compound; space group; case; functional; theoretical band-gap energy [eV]; measured
RbLi₇O₄; P4̄3m, #215; -; MGGAC; 4.64; -
Ba₂Rh₂Si₃Ge₃; C2, #5; -2.25% uniaxial strain along [001]; rSCAN; 0.00; -
InZn; I4₁/amd, #141; on the lattice of InSn; SOGGA; 0.00; -
SrMg₆Al₂; P4/mmm, #123; -; DFT-HSE06; 0.00; -
CuPt₃Cd₈; Pm3̄m, #221; -; DFT-PBEsol; 0.00; -
MgCu2GeSe4; I-42m; -3% uniaxial strain along [001]; DFT-HSE06; 1.34; -
Mg2BiAsP2; P1; -; DFT-HSE06; 1.34; -
anatase TiO2; I41/amd; +1.5% uniaxial strain along [110]; DD-RSH-CAM; 4.42; unstrained TiO2 (anatase, I41/amd): band gap = 3.2 eV (bulk value)
GaIn₂AlN₄; Cmmm, #65; on the lattice of ScIn2AlN4; DFT-r2SCAN; 0.83; -
Mg2Er; Fd-3m; -; DFT-HSE06; 0.00; -
TaZn₅; P6̄2m, #189; -; DFT-HSE06; 0.00; -
ilmenite-type ZnGeO3; R-3; -; HSEsol; 4.32; -
SrS3; P-421m; -; TASK; 2.31; -
Ga₄Sb₃P; P4̄3m, #215; -; DFT-HSE06; 0.55; -
Li₂CdSiSe₄; I4̄, #82; -2.4% uniaxial strain along [100], other dimensions held; DFT-HSE06; 3.51; -
WMoNiAl; F4̄3m, #216; -; PBEsol+SOC; 0.00; -